GeIBr (space group C2/m, #12)
functional: r²SCAN+rVV10
average I-site bond length (3 nearest neighbors): 3.005 angstrom